Simulation summary

* LaAgCdP₂ [P3m1]: r2SCAN electron band mass 0.42 m_0
* tetragonal zircon bismuth vanadium tetraoxide [I4₁/amd]: LDA (remark: doubtful: it includes the strain energy of another functional's geometry) formation energy per atom -2.28 eV per atom